{"formula": "C20H16Br2", "sg": "P-1", "case": "at 1.5 GPa", "xc": "vdW-DF3-opt1", "electron band mass [m0]": 1.58}
{"formula": "cubic PbHfO3", "sg": "Pm-3m", "xc": "LDA+U", "electron band mass [m0]": 0.27}
{"formula": "Al4SiO8", "sg": "C2/m", "xc": "DFT (PBEsol)", "electron band mass [m0]": 0.40}
{"formula": "Ge2Bi2S5", "sg": "P-3m1", "xc": "DFT-LDA", "remark": "doubtful: the gap is so narrow that the bands may be inverted", "electron band mass [m0]": 0.19}
{"formula": "KAg2PSe4", "sg": "I222", "xc": "MGGAC", "electron band mass [m0]": 0.73}
{"formula": "magnesium hexafluorogermanate", "sg": "P-31c", "xc": "MVS", "electron band mass [m0]": 0.63}
{"formula": "pyrochlore calcium pyrotantalate", "case": "-0.5% uniaxial strain along [110]", "xc": "DFT (r2SCAN)", "electron band mass [m0]": 0.70}
{"formula": "Hg3Bi2S2Cl8", "sg": "C2/m", "case": "-0.8% biaxial strain in the (100) plane", "xc": "r2SCAN+D3(BJ)", "remark": "doubtful", "electron band mass [m0]": 1.52}
{"formula": "C8O4S2", "sg": "Pca21", "xc": "DFT-LDA", "electron band mass [m0]": 3.82}
{"formula": "CsMg2I5", "sg": "C2", "xc": "DFT (PBEsol)", "electron band mass [m0]": 0.30}
{"formula": "magnesium nitride", "sg": "P-3m1", "case": "+3% biaxial strain in the (11-20) plane", "xc": "mBJ", "electron band mass [m0]": 0.24}
{"formula": "C16H30Si2", "sg": "P-1", "case": "at 1.5 GPa", "xc": "HSE06+D3(BJ)", "remark": "doubtful", "electron band mass [m0]": 4.10}
{"formula": "C4H11NO2S", "sg": "Pmn21", "case": "+1.12% shear strain between [100] and [001]", "xc": "HSE06+D3", "electron band mass [m0]": 1.02}
{"formula": "CaAg2S2", "sg": "P-3m1", "case": "at 5 GPa", "xc": "WC+SOC", "electron band mass [m0]": 0.15}
{"formula": "HgBe3S3Te", "sg": "P3m1", "xc": "TASK", "electron band mass [m0]": 0.39}
{"formula": "Cu2GaAlO4", "sg": "P-3m1", "case": "+1.6% biaxial strain in the (0001) plane", "xc": "DFT (r2SCAN)", "electron band mass [m0]": 0.56}
{"formula": "C4H6N6S3", "sg": "C2/c", "xc": "PBEsol+D3(BJ)", "remark": "doubtful", "electron band mass [m0]": 4.96}
{"formula": "C6H12Se2", "sg": "P-1", "case": "at 2 GPa", "xc": "r2SCAN+D3(BJ)", "electron band mass [m0]": 2.27}
{"formula": "cubic calcium metasilicate perovskite", "case": "-1.5% uniaxial strain along [001]", "xc": "WC", "electron band mass [m0]": 0.39}
{"formula": "tetragonal CHN", "case": "at 2 GPa", "xc": "rev-vdW-DF2", "electron band mass [m0]": 1.39}
{"formula": "3R-molybdenum diselenide", "xc": "DFT-LDA", "electron band mass [m0]": 0.57, "experiment": "MoSe2 (P63/mmc): electron mass 0.8 m_e (monolayer)"}
{"formula": "TeAsBr", "sg": "P3m1", "xc": "rev-vdW-DF2", "remark": "doubtful: two programs disagree under rev-vdW-DF2", "electron band mass [m0]": 0.22}
{"formula": "sodium chloride", "sg": "R3m", "case": "on the lattice of AgCl", "xc": "DFT (PBEsol)", "electron band mass [m0]": 0.45}
{"formula": "W2S3Te", "case": "ultrathin sheet", "xc": "WC", "electron band mass [m0]": 0.47}
{"formula": "C18H12Br4", "sg": "P-1", "xc": "DFT-LDA", "electron band mass [m0]": 0.63}
{"formula": "C2N2S3", "sg": "Pnma", "case": "at 6 GPa", "xc": "rev-vdW-DF2", "electron band mass [m0]": 0.67}
{"formula": "calcium zirconate", "sg": "Amm2", "xc": "DFT (r2SCAN)", "electron band mass [m0]": 1.08}
{"formula": "Al2Ge2O7", "sg": "P43212", "xc": "DFT (r2SCAN)", "electron band mass [m0]": 0.35}
{"formula": "CsCdCoH6", "sg": "P312", "case": "at 9 GPa", "xc": "AM05", "electron band mass [m0]": 0.82}
{"formula": "SrTi3O7", "sg": "P21/m", "case": "+2% uniaxial strain along [100], other dimensions held", "xc": "DFT (PBEsol)", "electron band mass [m0]": 1.55}
{"formula": "PZT 50/50", "sg": "Pmm2", "xc": "DFT (PBEsol)", "remark": "doubtful", "electron band mass [m0]": 1.03}
{"formula": "wurtzite magnesium telluride", "sg": "P63mc", "case": "+3.6% shear strain between [1-100] and [11-20]", "xc": "HSE03", "electron band mass [m0]": 0.18}